{"compound": "low-density amorphous structure of InGaZnO₄ at 5.53 grams per cubic centimetre", "system": "In atom (with a share of the trapped electrons; neighbours O at 2.06, 2.15 and 2.49 Å; nearest metal Zn at 2.56 Å; 1.89 Å from the defect) at an O vacancy holding one H (charge -1; as H on metal; the missing O was bonded to 1 In and 2 Zn; nearest metals Zn at 1.2 Å, In at 1.9 Å, Zn at 2.1 Å, Ga at 3.1 Å and Zn at 3.7 Å)", "method": "HSE06 on r2SCAN geometries", "remark": "such values missed their lab check, which had only other elements; a learned potential made the glass; metals trap two of the electrons, and in HSE06 such forms are almost never as stable as charge +1; includes a lasting rearrangement of the glass; the sign means little, as η is near 1", "QCC C_Q for In-115 [MHz]": -530, "quadrupolar asymmetry parameter ηQ": 0.97}